Mg2PdO4 in Cmmm / LDA (remark: doubtful: it includes the strain energy of another functional's geometry) / formation energy -2.08 eV per atom
monoclinic Ca₂AgGa₅ in #11, neutral missing silver atom (v_{Ag}), 32 atoms per supercell / r²SCAN / near-Fermi-level density of states (DOS, window half-width ≈ 0.4 eV) 0.306 states/eV per atom
Zr2RuRh in Amm2 / HSE06 / atomic volume 17.6 Å³ per atom
orthorhombic YScPd in #62 / PBEsol / Debye temperature from elastic wave velocities 235.3 K
monoclinic Ag₈Sn₃ in #12 / PBEsol / atomic volume 18.5 Å³ per atom
HfIn2 in Cmmm, (010) surface, 20.2 Å film / PET-OMat-S (machine-learned potential) / γ_surf 1.05 J m-2
monoclinic ordered Y₃Ta₀.₅Nb₀.₅O₇ in #5 / OFR2 / conduction-band effective mass 1.31 m_e
WPd5Cu4 in P4/mmm / LDA (VWN) / near-Fermi-level density of states (DOS, window half-width ≈ 0.2 eV) 0.633 states/eV per atom
hexagonal CdSnS₂ (10-10) surface in #186, slab thickness = 14.1 Å / HSE06 (remark: doubtful: the cells may differ in a second way, such as a distortion that only some of them made, so their differences needn't come from the stated change) / ionization potential (IP) 5.30 eV
tetragonal Ta₂Se in #129, lutetium-on-tantalum substitution (Lu_{Ta}) (14-fold site), 1 out of 16 / rev-vdW-DF2 / near-Fermi-level density of states (DOS, window half-width ≈ 0.4 eV) 0.560 states/eV per atom
rhombohedral ordered In₀.₅Ga₀.₅P in #160, neutral missing phosphorus atom (v_{P}) (site 7 of 8), pure-element reservoirs, 48-atom supercell / r2SCAN+rVV10 (remark: doubtful: it includes the strain energy of another functional's geometry) / defect formation energy 3.53 eV
rhombohedral Au₃In₃Sn (11-20) surface in #148, slab thickness = 8.2 Å / PBEsol (remark: doubtful) / near-Fermi-level density of states (DOS, window half-width ≈ 0.2 eV) 0.355 states/eV per atom
tetragonal Rb₂HgGeSe₄ in #121 / PBEsol / atomic volume 28.9 Å³ per atom
rhombohedral AgCuF₆ in #148, gold-on-copper substitution (Au_{Cu}), 1 out of 4 / PBEsol / M_tot per cell 2 Bohr magnetons / highest spin moment of any atom 0.656 Bohr magnetons
tetragonal Au₄In₅Sn₃ in #121 / MACE-MPA-0 (machine-learned potential) / atomic volume 25.4 Å³ per atom
cubic ordered TiRu₂Sn₀.₇₅Ge₀.₂₅ in #221 / PBEsol / atomic volume 14.7 Å³ per atom
tetragonal CrCo₃ in #139 / SevenNet-0 (machine-learned potential) / lowest zone-centre optic mode frequency (negative when imaginary) 131.9 cm-1
monoclinic Ti₅Zn₂Ga₅ in #12 / rMS-RPBEl / near-Fermi-level density of states (DOS, window half-width ≈ 0.4 eV) 0.568 states/eV per atom
monoclinic Rb₂PdHg₂Cl₈ in #12, selenium-on-chlorine substitution (Se_{Cl}) (1-fold site), 1 out of 16 / r²SCAN / energy of substitution 1.74 eV
Bi2Sb2STe5 in P2/m / mBEEF (remark: doubtful: it includes the strain energy of another functional's geometry) / formation energy -0.15 eV per atom
tetragonal Ti₂MnPt₂CuAl₂ in #115 / MVS / near-Fermi-level density of states (DOS, window half-width ≈ 0.4 eV) 0.521 states/eV per atom
tetragonal Ti₂NbZn in #139 / r2SCAN+rVV10+SOC / near-Fermi-level density of states (DOS, window half-width ≈ 0.4 eV) 0.945 states/eV per atom
rhombohedral Ga₇Te₁₀ in #155, germanium-on-tellurium substitution (Ge_{Te}) (site 1 of 5), 1 out of 20 / AM05 (remark: doubtful: it includes the strain energy of another functional's geometry) / energy of substitution 1.64 eV
cubic Sr₂OsH₆ in #225, neutral missing strontium atom (v_{Sr}), 72 atoms per supercell / r²SCAN / mean outward NN displacement Δr around the defect 0.109 angstrom / largest displacement of a host atom 0.127 angstrom